DFT results

## monoclinic hafnium dioxide, strontium-hydrogen pair (Sr_Hf–H_i), charge 0, spin 1/2, about C1 symmetry, nucleus: Hf with 7 O at 2.04 to 2.23 Å, 3.06 Å from the atom with the most spin
HSE06 hybrid DFT results
remark: this charge is never the stable one; the isotropic part lacks core polarization
principal ¹⁷⁷Hf hyperfine value (smallest in size): -6.56 MHz
principal ¹⁷⁷Hf hyperfine value (middle in size): -6.67 MHz
principal ¹⁷⁷Hf hyperfine value (largest in size): -7.55 MHz